formula & symmetry & measured & theory & result \\
\hline
C$_{11}$H$_{9}$N$_{3}$O$_{4}$ & P2$_{1}$/m & - & r²SCAN + SOC & valence-band spin splitting Δ$_{v}$ 0.00 meV; linear spin-splitting coefficient for holes 0.00 eV Å; magnitude of the conduction-band spin splitting 0.00 meV; SOC-induced spin-splitting parameter α (conduction band) 0.00 eV Å \\
SrGeV2O8 & C2/m & - & r2SCAN & energy offset between the first and second valence bands 0.21 eV \\
BiS$_{4}$SiTl & P2$_{1}$/c & - & r²SCAN+rVV10 & theoretical direct gap E$_{g}$^dir 2.35 eV; theoretical SOC-corrected band gap 1.81 eV \\
PdSe$_{4}$Te$_{2}$ & Cmmm & - & r²SCAN+rVV10 & Pd–Se nearest-neighbor distance 2.60 angstrom; Te–Se nearest-neighbor distance 2.83 angstrom \\
face-centered cubic protactinium metal & - & Pa (Pa-I, body-centered tetragonal, I4/mmm): bulk modulus 118 GPa (298 K, isothermal, Birch-Murnaghan fit, high-pressure X-ray diffraction); Pa (body-centred tetragonal, I4/mmm): density 15.37 g/cm³ (293 K, X-ray) & r2SCAN & shear modulus G 33.9 GPa; modulus of elasticity in tension 91.3 GPa; transverse contraction ratio 0.35; D$_{calc}$ 15.3 g/cm^3; bulk modulus B 98.5 GPa; universal elastic anisotropy index 13 \\
AlAsSr & Pnma & - & r²SCAN+rVV10 & 4d-projected local density of states at the Fermi level per eV per strontium atom 0.054; 3p-projected local density of states at the Fermi level per eV per aluminum atom 0.095; 4s-projected local density of states at the Fermi level per eV per arsenic atom 0.007; 4p-projected local density of states at the Fermi level per eV per arsenic atom 0.035 \\
NaCeIrH6 & F-43m & - & r2SCAN & 1s-projected electron count per H site in the occupied bands 1.2; occupied H 1s band center relative to the Fermi level -6.30 eV \\
Ac$_{2}$InLi$_{3}$Pb$_{4}$ & P$\bar{4}$m2 & - & r2SCAN & interband part of Im ε(ω) at a photon energy of 3 eV 18; interband part of Im ε(ω) at a photon energy of 5 eV 5.1 \\
PdSbU & P6$_{3}$/mmc & - & r2SCAN & density of states at the Fermi level with spin-orbit coupling 0.54 per eV per atom \\
CuF$_{5}$Y & C2/c & - & r²SCAN+U & electric field gradient V$_{zz}$ at Y 1.89 ×10²¹ V/m²; asymmetry parameter η of the Y EFG tensor 0.81; electric field gradient V$_{zz}$ at Cu -21.8 ×10²¹ V/m²; asymmetry parameter η of the Cu EFG tensor 0.79; absolute value of the nuclear quadrupole coupling constant of copper 116 MHz; highest Cu NQR frequency 63.7 MHz \\
Cl$_{8}$CsCuFe$_{2}$ & C2/m & - & r²SCAN+U+rVV10 & magnetic moment 0.00 Bohr magnetons per atom \\
ScIr4Zn8 & I4/mmm & - & r2SCAN & atomic volume 15.3 Å³/atom \\
Zr3PtS & Cmcm & - & r2SCAN & plasma energy 3.33 eV; root-mean-square Fermi velocity 3.41 ×10⁵ m/s; ρ·λ 16.4 ×10⁻¹⁶ Ω m²; smallest principal plasma frequency 2.85 eV; largest principal plasma frequency 4.04 eV; best-axis ρλ 12.6 ×10⁻¹⁶ Ω m² \\
Ba4AgInI2 & P2/m & - & r²SCAN+rVV10 & Ba–Ag nearest-neighbor distance 3.40 angstrom; Ba–In nearest-neighbor distance 3.42 angstrom; Ba–I nearest-neighbor distance 3.63 angstrom \\
CaGa$_{2}$Pt$_{5}$ & Immm & - & r2SCAN & atomic volume 17.3 Å³/atom \\
platinum(II) sulfate & I222 & - & r²SCAN+rVV10 & S–O nearest-neighbor distance 1.49 angstrom; Pt–O nearest-neighbor distance 2.04 angstrom \\
Hg$_{2}$TeTl$_{2}$ & R$\bar{3}$m & - & HSE06 & theoretical SOC-corrected band gap 0.00 eV \\
Ag8GeTe6 & P1 & - & r²SCAN+rVV10 & atomic volume 26.0 Å³/atom \\
Ca3In2P4 & C2/c & - & r²SCAN shifted to the HSE06 gap & theoretical E$_{onset}$ − E$_{g}$ 0.32 eV; direct-transition absorption onset at α = 10 × 10⁴ cm⁻¹ 2.72 eV; direct-transition absorption coefficient α(589 nm) 0.61 per μm; theoretical maximum power conversion efficiency of a 0.5 μm thick solar cell from direct absorption 16.4 % \\
SrInAl & Ima2 & - & r2SCAN & density of states at the Fermi energy 0.22 per eV per atom \\
Cd$_{3}$Na$_{3}$O$_{8}$Os & R$\bar{3}$m & - & r2SCAN & resistivity–mean free path product along the worst axis 305 ×10⁻¹⁶ Ω m²; transport spin polarization P$_{t}$ 100 % \\
Ca2CuF6 & Cmce & - & r2SCAN & band-gap shift per unit pressure -2.1 meV/GPa; theoretical band gap volume deformation potential 0.18 eV; theoretical a$_{V}$ (lowest direct gap) 0.13 eV; d ln μ/d ln V of the magnetic moment μ 0.05; bulk modulus B 85.5 GPa \\
I$_{3}$Li$_{6}$N & I4/m & - & r2SCAN & energy offset between the first and second valence bands 0.00 eV \\
AsYZr & I4/mmm & - & r2SCAN & 4d-projected electron count per Y site in the occupied bands 2.2; occupied Y 4d band center relative to the Fermi level -2.15 eV; 4d-projected electron count per Zr site in the occupied bands 3.2; occupied Zr 4d band center relative to the Fermi level -1.72 eV; 4s-projected electron count per As site in the occupied bands 1.5; occupied As 4s band center relative to the Fermi level -11.52 eV \\